Nb4Mn4Ni4AlGa3 [P-43m] by HSE12 => computed band gap 0.0 eV